First-principles data

r²SCAN with HSE06 band edges run on Ba4Ga2O7 in P21/c, N on O's site, site 2a at 0 0 0, in the growth that favours it most finished: formation energy (EF = Eg/2) = 1.49 eV